Calculated properties

formula  system  theory  remark  TS energy shift, covered minus clean surface, gas-referenced [eV]
dissociation of adsorbed SiH3Cl into SiH3* and Cl* on Si-terminated NbSi2(10-12) bearing 3.9 N(CH3)2 per nm²  simulation cell of 1.53 nm² in the surface plane  RPBE//rev-vdW-DF2  the layer rearranges into a higher form than its reference, and a lower one may exist; only an estimate, as no saddle converged; it binds differently on the clean surface  1.23